Calculated properties

When Ti5Si3 in No. 193 (Ti-rich by 0.2 at.%) is calculated with RPBE + dilute-defect thermodynamics (remark: the same calculation in r2SCAN missed its lab check on diffusion in compounds), the Q_eff for basal-plane diffusion via Ti vacancies at 300 °C, E_f + Em is 5.95 eV and the effective activation energy for divacancy-mediated diffusion in the basal plane at 300 °C (formation + migration) is 5.42 eV.

When TiSi2 in Cmcm (0.2 at.% excess Ti) is calculated with PBEsol + dilute-defect thermodynamics (remark: the same calculation in r2SCAN missed its lab check on diffusion in compounds; a lower path may exist), the effective diffusion activation energy, Ti vacancy mechanism, c direction, 300 °C, including vacancy formation and migration is 6.66 eV, the Q_eff for c-axis diffusion via divacancies at 300 °C, E_f + Em is 5.13 eV and the effective activation energy of Ti interstitial diffusion along the c axis at 300 °C (formation + migration) is 5.52 eV.

When TiAl2 in No. 65 (0.2 at.% off stoichiometry on the Al-rich side, lattice constants a < b) is calculated with RPBE + dilute-defect thermodynamics (remark: the same calculation in r2SCAN missed its lab check on diffusion in compounds; a lower path may exist), the effective diffusion activation energy, Ti vacancy mechanism, c direction, 300 °C, including vacancy formation and migration is 3.53 eV and the Q_eff for c-axis diffusion via divacancies at 300 °C, E_f + Em is 3.96 eV.